Calculated properties

TaNbIrAl<sub>3</sub> in #186 by BEEF-vdW → mean density of states in a window of roughly ±0.4 eV centred on E<sub>F</sub> 0.558 states/eV per atom, E<sub>mix</sub> (ref. Ta<sub>2</sub>IrAl<sub>3</sub> and Nb<sub>2</sub>IrAl<sub>3</sub>, both P63/mmc) 1.491 meV atom⁻¹
TiRu2NiAl2 in P4mm, Sn substituting for Al (next to 5 Al, 4 Ni, 4 Ru and 1 Ti), 1 in 8 by BEEF-vdW → mean density of states in a window of roughly ±0.4 eV centred on E<sub>F</sub> 0.433 states/eV per atom
Hf<sub>3</sub>ZrTi<sub>2</sub>Ag<sub>6</sub> in #35 by DFT (PBEsol) → mean density of states in a window of roughly ±0.4 eV centred on E<sub>F</sub> 0.559 states/eV per atom, isotropic shear modulus μ (Hill approximation) 57.35 GPa, isotropic Young's modulus in the Voigt–Reuss–Hill (VRH) scheme 150.0 GPa, highest Gamma-point phonon wavenumber of the calculated cell 239.4 cm^-1, E<sub>mix</sub> (ref. HfZrAg<sub>2</sub> and HfTiAg<sub>2</sub>, both P4mm) 7.910 meV atom⁻¹, Poisson's ratio ν<sub>H</sub> in the Hill approximation 0.308
BaSrPt<sub>2</sub>Pb<sub>6</sub> in #38 by DFT (r2SCAN) → mean density of states in a window of roughly ±0.4 eV centred on E<sub>F</sub> 0.378 states/eV per atom, isotropic shear modulus μ (Hill approximation) 9.83 GPa, isotropic Young's modulus in the Voigt–Reuss–Hill (VRH) scheme 27.86 GPa, Poisson's ratio ν<sub>H</sub> in the Hill approximation 0.417, longitudinal sound speed in the polycrystalline material 2.580 km/s, transverse sound velocity v<sub>t</sub> of the polycrystalline aggregate 0.973 km/s
Ba2Ag3In6 in P31m, neutral In-on-Ba antisite, 33-atom cell by BEEF-vdW → mean density of states in a window of roughly ±0.4 eV centred on E<sub>F</sub> 0.505 states/eV per atom
9R-BaRuO<sub>3</sub> in #166, bismuth-on-barium substitution (Bi<sub>Ba</sub>) (site 2 of 2), 1 in 6 by hybrid DFT (HSE06) (remark: doubtful: the cells may differ in a second way, such as a distortion that only some of them made, so their differences needn't come from the stated change) → mean density of states in a window of roughly ±0.4 eV centred on E<sub>F</sub> 0.225 states/eV per atom
CaYPt<sub>4</sub>Sn<sub>2</sub> in #187, gold-on-platinum substitution (Au<sub>Pt</sub>) (next to 3 Ca, 4 Pt, 3 Sn and 1 Y), 1 in 16 by DFT (r2SCAN) → mean density of states in a window of roughly ±0.4 eV centred on E<sub>F</sub> 0.441 states/eV per atom
Cu<sub>2</sub>Te in #12, neutral copper vacancy (V<sub>Cu</sub>) (9-fold site), 24-atom cell by r2SCAN+D3(BJ) → mean density of states in a window of roughly ±0.4 eV centred on E<sub>F</sub> 0.241 states/eV per atom
CrMnFeNi<sub>5</sub> in #71 by DFT (LDA) (remark: doubtful) → mean density of states in a window of roughly ±0.4 eV centred on E<sub>F</sub> 1.066 states/eV per atom, spin polarisation of the electronic states near the Fermi level -18.80 %, maximum local spin moment 2.637 μB
Hf<sub>3</sub>CN<sub>2</sub> in #123, neutral nitrogen vacancy (V<sub>N</sub>) (site 2 of 3), 48-atom cell by DFT (r2SCAN) → mean density of states in a window of roughly ±0.4 eV centred on E<sub>F</sub> 0.243 states/eV per atom
Ni3CuAl4 in Im-3m, Zn substituting for Al, 1 in 16 by DFT (r2SCAN) → mean density of states in a window of roughly ±0.4 eV centred on E<sub>F</sub> 0.354 states/eV per atom
Mg<sub>4</sub>Rh<sub>3</sub>Ni in #166 by OFR2 → mean density of states in a window of roughly ±0.4 eV centred on E<sub>F</sub> 0.596 states/eV per atom
Ti<sub>12</sub>AgZn<sub>3</sub> in #123, tin-on-zinc substitution (Sn<sub>Zn</sub>) (site 2 of 2), 1 in 6 by r2SCAN+SOC → mean density of states in a window of roughly ±0.4 eV centred on E<sub>F</sub> 1.204 states/eV per atom
HfZrCTe in P63mc, P substituting for Te, 1 in 8 by DFT (PBEsol) → mean density of states in a window of roughly ±0.4 eV centred on E<sub>F</sub> 0.222 states/eV per atom
Nb<sub>10</sub>Ge<sub>7</sub> in #162 by DFT (LDA) → mean density of states in a window of roughly ±0.4 eV centred on E<sub>F</sub> 0.542 states/eV per atom
Zr<sub>2</sub>Ta<sub>4</sub>C<sub>5</sub>Si in #6 by hybrid DFT (HSE06) → mean density of states in a window of roughly ±0.4 eV centred on E<sub>F</sub> 0.244 states/eV per atom